{"compound": "monoclinic Sn2Cd2Sr", "space_group": "P2_1/m", "method": "HSE06", "calculated band gap [eV]": 0.0}
{"compound": "Ca2LaAg2Al7", "space_group": "R-3m", "method": "AM05", "calculated band gap [eV]": 0.0}
{"compound": "monoclinic CdBH5", "space_group": "C2/c", "system": "(001)-plane biaxial strain: -0.5%", "method": "HSE06", "calculated band gap [eV]": 3.6}
{"compound": "tetragonal SnNbTiHf", "space_group": "P4mm", "method": "HSE12", "calculated band gap [eV]": 0.0}
{"compound": "cubic AlTe", "space_group": "Fm-3m", "method": "N12-SX", "calculated band gap [eV]": 0.0}
{"compound": "Cu4P3S4", "space_group": "P-1", "system": "-1.6% biaxial strain in the (001) plane", "method": "r2SCAN", "calculated band gap [eV]": 1.3}
{"compound": "hexagonal V3ZrHf2N6", "space_group": "P-62m", "method": "TPSS", "calculated band gap [eV]": 0.0}
{"compound": "orthorhombic RhPdBaGe2", "space_group": "F222", "system": "I-4m2 ordered phase", "method": "v2-sregTM", "calculated band gap [eV]": 0.0}
{"compound": "Ga4NP2As", "space_group": "Pmm2", "system": "on the lattice of Al4NP2As", "method": "mBEEF", "calculated band gap [eV]": 0.7}
{"compound": "trigonal Mn3Mg3Se2Te4", "space_group": "P3m1", "method": "HSE12s", "calculated band gap [eV]": 1.7}
{"compound": "tetragonal PbCs2F2Br4", "space_group": "I4/mmm", "method": "HSE06", "calculated band gap [eV]": 2.3}
{"compound": "rhombohedral ordered Hg0.5Mg0.5Se", "space_group": "R3m", "method": "r2SCAN", "calculated band gap [eV]": 0.6}
{"compound": "monoclinic ordered YAuSi0.25Ge0.75", "space_group": "Cm", "system": "ε_biax = +2.4% in the (010) plane, all other strains zero", "method": "optB88-vdW", "calculated band gap [eV]": 0.0}
{"compound": "orthorhombic ordered PtSi0.5Sn0.5", "space_group": "Fdd2", "system": "using the Pt2GeSn cell parameters", "method": "HSE06", "calculated band gap [eV]": 0.0}
{"compound": "tetragonal In2Au2Sr", "space_group": "P4/nmm", "method": "HSE06", "calculated band gap [eV]": 0.0}
{"compound": "monoclinic TaZrHfTiSe8", "space_group": "Cm", "system": "at p = 4 GPa", "method": "r²SCAN+rVV10", "calculated band gap [eV]": 0.0}
{"compound": "monoclinic C2N2S4", "space_group": "P2_1/c", "method": "HISS", "calculated band gap [eV]": 4.5}
{"compound": "monoclinic C6H2F4", "space_group": "P2_1/c", "method": "rVV10", "calculated band gap [eV]": 3.7}
{"compound": "monoclinic MoHfSe3Te", "space_group": "Pm", "method": "HSE06", "calculated band gap [eV]": 0.0}
{"compound": "cubic Ti3Si", "space_group": "Fm-3m", "method": "r²SCAN+SOC", "calculated band gap [eV]": 0.0}
{"compound": "monoclinic ordered Mg0.6Zn0.3Hg0.1S0.2Te0.8", "space_group": "Cm", "system": "(100)-plane biaxial strain: +1%", "method": "PBEsol+D3", "calculated band gap [eV]": 0.8}
{"compound": "orthorhombic In3KI4", "space_group": "Cmmm", "method": "r²SCAN-L", "calculated band gap [eV]": 1.7}
{"compound": "trigonal ordered Hg0.125Mg0.875S0.75Se0.25", "space_group": "P3m1", "method": "r2SCAN", "calculated band gap [eV]": 1.8}
{"compound": "Sn2GeSeTe2", "space_group": "P3m1", "system": "-3% biaxial strain in the (0001) plane, other dimensions held", "method": "HSE06", "remark": "doubtful: the gap is so narrow that the bands may be crossed or inverted", "calculated band gap [eV]": 0.1}